First-principles data

CdSr2Sb2(110) (No. 36), 9.1 Å thick layer | GGA-PBEsol | surface energy γ: 0.78 J/m²
CoNi2Sn4 (C2/m), (110) surface, 3.8 Å film | r2SCAN+rVV10 (remark: doubtful: it includes the strain energy of another functional's geometry) | surface energy γ: 1.23 J/m²
ordered Na0.5Li0.5O(11-20) (No. 194), 6.6 Å thick layer | HSE06 | surface energy γ: 0.73 J/m²
CdGaAsS (R3m), (11-20) surface, 12.1 Å film | HSE06 | surface energy γ: 0.50 J/m²
InRhZrMg(110) (No. 216), 4.6 Å thick layer | r²SCAN | surface energy γ: 1.37 J/m²
Co2ZnAl3 (P4/mmm), (101) surface, 10.9 Å film | GGA-PBEsol | surface energy γ: 2.06 J/m²
GaZnScCa(110) (No. 216), 9.7 Å thick layer | PET-OMat-S (machine-learned potential) | surface energy γ: 0.73 J/m²
GaPd2Sc2(100) (No. 71), 8.5 Å thick layer | PET-MAD-S 1.6 (machine-learned potential) | surface energy γ: 1.60 J/m²